r²SCAN-D4//ωB97X-D3(BJ) gives the gas-phase reaction MoCl5 + cyclo[OSiH2OSiH2OSiH2OSiH2] → Mo(OSiH2OSiH2OSiH2OSiH2Cl)Cl4 (second reactant: a molecular model of a siloxane ring of four Si; surface modeled: silica) (remark: not checked against measurements) an activation enthalpy at 298 K relative to the separated reactants on the doublet surface of 46.8 kJ/mol.
ωB97M-V//ωB97X-D3(BJ) gives the gas-phase ligand exchange Pt(MeCp)(CH3)3 + AlI3 → Pt(MeCp)(CH3)2I + Al(CH3)I2 (remark: not checked against measurements) a H(TS) − H(separated reactants) at 298 K on the singlet (S = 0) surface of 44.5 kJ/mol.
PBE0-D3(BJ) gives the gas-phase reaction AlMe2(NMe2) → AlHMe2 + MeN=CH2 (remark: not checked against measurements; the saddle lies below the separated products) a Δ‡H at 298 K (one step) of 158.0 kJ/mol and a one-step entropy change on activation at 298 K and 1 bar of -3 J/(mol K).
ωB97M-V//PBE0-D3(BJ) gives the gas-phase reaction Fe(dmap)2 + H2O → Fe(OH)(dmap) + Hdmap (dmap: 1-dimethylamino-2-propoxo) (remark: not checked against measurements; the saddle lies below the separated products; a ground state's spin is unsure; the reactants first form a complex; the barrier from the reactants' complex may be much higher) a ΔH‡ (298 K), one step, relative to separated reactants of -31.6 kJ/mol, a Gibbs free energy of activation at 298 K and 1 bar (one step, relative to separated reactants) of 16 kJ/mol, a Gibbs free energy of activation at 500 K and 1 bar (one step, relative to separated reactants) of 48 kJ/mol and a Gibbs free energy of activation at 700 K and 1 bar (one step, relative to separated reactants) of 80 kJ/mol.